Simulation summary

Au<sub>2</sub>Bi<sub>2</sub>Tl in C2/m, no. 12, (20-1) slab, slab: large by r2SCAN+rVV10 => S adsorption energy with the functional used in this calculation -0.32 eV